{"compound": "NiW", "space_group": "P4/mmm", "system": "(110) surface, 5.6 Å film", "method": "DFT (PBE)", "remark": "doubtful", "mean density of states in a window of roughly ±0.2 eV centred on E_F [states/eV per atom]": 1.036}
{"compound": "Ni3Sn", "space_group": "Pmmn", "system": "(100) surface, 6.3 Å film", "method": "DFT (PBE)", "remark": "doubtful", "mean density of states in a window of roughly ±0.2 eV centred on E_F [states/eV per atom]": 1.179}
{"compound": "Fe2P-type Pt2Ge", "space_group": "P-62m", "system": "(10-10) surface, 17.6 Å film", "method": "DFT (PBEsol)", "mean density of states in a window of roughly ±0.2 eV centred on E_F [states/eV per atom]": 0.272}
{"compound": "(110) BiPb surface", "space_group": "P4/mmm, #123", "system": "10.0 Å thick", "method": "DFT (PBE)", "remark": "doubtful", "mean density of states in a window of roughly ±0.2 eV centred on E_F [states/eV per atom]": 0.645}
{"compound": "Ni₂S₂Tl", "system": "(101)-cut slab, ≈7 Å thick, S → O substitution at the outermost S sites", "method": "r2SCAN+rVV10", "mean density of states in a window of roughly ±0.2 eV centred on E_F [states/eV per atom]": 0.606, "spin polarization ratio near the Fermi energy [%]": -20.34, "maximum spin magnetic moment on a single atom [Bohr magnetons]": 1.055}
{"compound": "ZrSnSe4", "space_group": "P2/m", "system": "sheet, 2 layers", "method": "PBE+D3(BJ)", "mean density of states in a window of roughly ±0.2 eV centred on E_F [states/eV per atom]": 0.220}
{"compound": "SSeV", "space_group": "P3m1, #156", "system": "2D sheet, 2-layer stack", "method": "PBE+D3(BJ)", "mean density of states in a window of roughly ±0.2 eV centred on E_F [states/eV per atom]": 0.818}
{"compound": "(111) Cu3Au-type Ni₃Pt surface", "system": "6.3 Å thick", "method": "WC", "mean density of states in a window of roughly ±0.2 eV centred on E_F [states/eV per atom]": 1.873, "spin polarization ratio near the Fermi energy [%]": -73.87, "maximum spin magnetic moment on a single atom [Bohr magnetons]": 0.836}
{"compound": "orthorhombic cobalt ditelluride", "space_group": "Pnnm, #58", "method": "DFT (PBEsol)", "mean density of states in a window of roughly ±0.2 eV centred on E_F [states/eV per atom]": 0.848, "spin polarization ratio near the Fermi energy [%]": -5.02, "maximum spin magnetic moment on a single atom [Bohr magnetons]": 0.237}
{"compound": "TiNiSi4", "space_group": "R-3m", "system": "(11-20) surface, 7.3 Å film", "method": "DFT (PBE)", "mean density of states in a window of roughly ±0.2 eV centred on E_F [states/eV per atom]": 0.488}
{"compound": "(111) L12 NiPt₃ surface", "space_group": "Pm3̄m, #221", "system": "9.0 Å thick", "method": "DFT (PBE)", "remark": "not the ground state", "mean density of states in a window of roughly ±0.2 eV centred on E_F [states/eV per atom]": 1.705, "spin polarization ratio near the Fermi energy [%]": -44.95, "maximum spin magnetic moment on a single atom [Bohr magnetons]": 0.880}
{"compound": "Ge6SiC", "space_group": "P3m1", "method": "DFT (PBEsol)", "mean density of states in a window of roughly ±0.2 eV centred on E_F [states/eV per atom]": 0.077}
{"compound": "(010) Nb₂O₈VW surface", "space_group": "Cmm2, #35", "system": "6.8 Å thick", "method": "r2SCAN meta-GGA", "remark": "not the ground state", "mean density of states in a window of roughly ±0.2 eV centred on E_F [states/eV per atom]": 0.311, "spin polarization ratio near the Fermi energy [%]": -67.66, "maximum spin magnetic moment on a single atom [Bohr magnetons]": 1.496}
{"compound": "(100) Al₈Co₃ surface", "space_group": "C2/m, #12", "system": "4.0 Å thick", "method": "DFT-LDA", "mean density of states in a window of roughly ±0.2 eV centred on E_F [states/eV per atom]": 0.978}
{"compound": "(112̄0) hexagonal hafnium diboride surface", "system": "9.4 Å thick", "method": "r2SCAN+rVV10", "mean density of states in a window of roughly ±0.2 eV centred on E_F [states/eV per atom]": 0.442}
{"compound": "Al₂CuRh", "space_group": "P4/mmm, #123", "method": "DFT (PBEsol)", "mean density of states in a window of roughly ±0.2 eV centred on E_F [states/eV per atom]": 0.296, "⟨v_F⟩ [10⁵ m/s]": 7.136}